an adatom of N on free-standing monolayer 2H-MoTe2 | r²SCAN+rVV10 (remark: the same atoms are lower as another defect; not checked against measurements) | formation energy of the neutral defect relative to gas-phase N₂ 3.94 eV
halite-type Ga₀.₇₅Sc₀.₂₅N with indium replacing 4.17% of the host cations, zero stress, one Ga₃₄Sc₁₂In₂N₄₈ special quasirandom structure (SQS) | r²SCAN+rVV10 | mean q_B(Ga) 1.71 e | mean q_B(Sc) 1.93 e | mean q_B(In) 1.70 e | mean q_B(N) -1.76 e